Simulation summary

[WC] TaSrP2O8 (C2/m, #12), -1% biaxial strain in the (001) plane: average DOS within approximately ±0.4 eV of the Fermi level = 0.406 states/eV per atom
[HSE12] PdPt2NiV2 (Pmm2, #25): average DOS within approximately ±0.4 eV of the Fermi level = 0.490 states/eV per atom, highest zone-center phonon frequency of the computed cell = 275.0 cm^-1
[HISS] TaTiC2 (P-6m2): average DOS within approximately ±0.4 eV of the Fermi level = 0.239 states/eV per atom
[AM05] Al3Ga5N7As (P3m1, #156): average DOS within approximately ±0.4 eV of the Fermi level = 0.118 states/eV per atom
[OFR2] Ga4Zr3HfSb4 (I4mm, #107): average DOS within approximately ±0.4 eV of the Fermi level = 0.643 states/eV per atom
[LDA] Ag5CuHf6 (Cmm2, #35): average DOS within approximately ±0.4 eV of the Fermi level = 0.520 states/eV per atom
[r2SCAN] Ir9CdMg2 (Imm2, #44): average DOS within approximately ±0.4 eV of the Fermi level = 0.559 states/eV per atom, highest zone-center phonon frequency of the computed cell = 358.6 cm^-1, mixing energy relative to MgIr3 and CdIr3 in the Imm2 structure = -4.886 meV per atom
[PBEsol] AlHf2Si2 (C2/m, #12): average DOS within approximately ±0.4 eV of the Fermi level = 0.402 states/eV per atom
[GFN1-xTB (tight binding)] AlB3N2As2 (Cmm2) (remark: doubtful: it relaxed to a cell whose proportions differ from the given one's by over 8%): average DOS within approximately ±0.4 eV of the Fermi level = 0.128 states/eV per atom, highest zone-center phonon frequency of the computed cell = 809.5 cm^-1
[rev-vdW-DF2] TiSe2 (Pbcn, #60), -0.8% biaxial strain in the (001) plane (remark: doubtful): average DOS within approximately ±0.4 eV of the Fermi level = 0.434 states/eV per atom
[BEEF-vdW] Ni3Ru3Mo2NbW3 (P-1, #2) (remark: doubtful: the average over energy may be far from the value at the Fermi level itself, and can even change the other way): average DOS within approximately ±0.4 eV of the Fermi level = 0.703 states/eV per atom
[LDA] NiPt3Cu8 (P-3m1): average DOS within approximately ±0.4 eV of the Fermi level = 0.447 states/eV per atom
[r2SCAN] Bi3Y3La3TeSe2 (Cm, #8): average DOS within approximately ±0.4 eV of the Fermi level = 0.457 states/eV per atom, highest zone-center phonon frequency of the computed cell = 163.0 cm^-1, mixing energy relative to LaYBiTe and LaYBiSe in the R3m structure = 7.899 meV per atom
[BEEF-vdW] Au4Zr (I4/m, #87): average DOS within approximately ±0.4 eV of the Fermi level = 0.468 states/eV per atom
[LDA] LiSr3 (Pm-3m, #221): average DOS within approximately ±0.4 eV of the Fermi level = 1.056 states/eV per atom, mixing energy relative to Sr and Li in the Fm-3m structure = 73.66 meV per atom
[PBEsol] PbRh2Y2Si (Imma, #74): average DOS within approximately ±0.4 eV of the Fermi level = 0.704 states/eV per atom, GH = 43.46 GPa, E_VRH = 112.8 GPa, highest zone-center phonon frequency of the computed cell = 313.7 cm^-1, mixing energy relative to YRhSi and YRhPb in the P4/nmm structure = 58.99 meV per atom, Poisson's ratio (Hill) = 0.298
[vdW-DF3-opt2] Zn2Ba (P6/mmm, #191): average DOS within approximately ±0.4 eV of the Fermi level = 0.862 states/eV per atom
[optB86b-vdW] Y6P3TeS2 (C2/m, #12): average DOS within approximately ±0.4 eV of the Fermi level = 0.344 states/eV per atom
[PBEsol] Bi3GaIn2Cd3S3 (Cm, #8), on the lattice of Cd3In2GaSb3S3: average DOS within approximately ±0.4 eV of the Fermi level = 0.095 states/eV per atom
[HISS] Ga2InY3La3Ge3 (C2, #5), -3% biaxial strain in the (001) plane: average DOS within approximately ±0.4 eV of the Fermi level = 0.519 states/eV per atom, strain energy = 24.96 meV per atom, half-trace of the in-plane stress tensor (compression negative) = -5.410 GPa
[BEEF-vdW] Cu2V2Ti3Ta (Pmm2, #25): average DOS within approximately ±0.4 eV of the Fermi level = 1.094 states/eV per atom, mixing energy relative to Ti2VCu and Ta2VCu in the P42/mmc structure = -13.44 meV per atom
[HSE06] AuFeMnC (P2/m, #10): average DOS within approximately ±0.4 eV of the Fermi level = 0.335 states/eV per atom, spin polarization ratio near the Fermi energy = -3.25 %, maximum atom-resolved spin moment = 3.500 μB
[HSE06+D3(BJ)] TaS2 (Cm, #8): average DOS within approximately ±0.4 eV of the Fermi level = 0.518 states/eV per atom
[HISS] Sc6In3PN2 (C2/m): average DOS within approximately ±0.4 eV of the Fermi level = 0.306 states/eV per atom, highest zone-center phonon frequency of the computed cell = 461.6 cm^-1, mixing energy relative to Sc2InN and Sc2InP in the R-3m structure = 34.05 meV per atom
[PBEsol] Au2LaSi2 (Fmmm, #69): average DOS within approximately ±0.4 eV of the Fermi level = 0.267 states/eV per atom, highest zone-center phonon frequency of the computed cell = 420.6 cm^-1
[PBEsol] CdZnCuMgSe4 (I-4, #82): average DOS within approximately ±0.4 eV of the Fermi level = 0.571 states/eV per atom, GH = 12.95 GPa, E_VRH = 36.19 GPa, highest zone-center phonon frequency of the computed cell = 275.4 cm^-1, mixing energy relative to MgCuZn2Se4 and MgCuCd2Se4 in the I-42m structure = -0.084 meV per atom, Poisson's ratio (Hill) = 0.397
[BLYP] WHf3O8 (Immm, #71): average DOS within approximately ±0.4 eV of the Fermi level = 0.515 states/eV per atom
[PBEsol] PbSc (P2_1/m, #11): average DOS within approximately ±0.4 eV of the Fermi level = 0.645 states/eV per atom
[r2SCAN] Ta4Nb2Mo (Cmmm): average DOS within approximately ±0.4 eV of the Fermi level = 0.892 states/eV per atom, highest zone-center phonon frequency of the computed cell = 316.8 cm^-1, mixing energy relative to Ta4Nb3 and Ta4Mo3 in the P6/mmm structure = -6.408 meV per atom
[optPBE-vdW] MgZn2Ge3As6 (C2): average DOS within approximately ±0.4 eV of the Fermi level = 0.157 states/eV per atom
[rVV10] CdO (Fm-3m): average DOS within approximately ±0.4 eV of the Fermi level = 0.330 states/eV per atom, highest zone-center phonon frequency of the computed cell = 393.7 cm^-1
[r2SCAN+SOC] TiSb2Rh9 (P-3m1, #164), on the lattice of TiV2Rh9: average DOS within approximately ±0.4 eV of the Fermi level = 0.594 states/eV per atom